First-principles data

harmonic transition-state theory on RPBE//rev-vdW-DF2 predicts that the reaction Ru(PhEt)(chd)* + O* → Ru(chd)* + cyclo[C(CH2CH3)(O)CHCHCHCHCH]* on Ru(0001) precovered with 5.0 O per nm² (1.59 nm² cell, PhEt: ethylbenzene, chd: 1,3-cyclohexadiene) (remark: only an estimate, as no saddle converged; may be too fast, as any rise to the separated fragments isn't counted) has a lg(kf/s⁻¹) at 200 °C, site-normalised, unit coverages of -7.2, a lg(kf/s⁻¹) at 300 °C, site-normalised, unit coverages of -3.5 and a lg(kf/s⁻¹) at 400 °C, site-normalised, unit coverages of -0.9.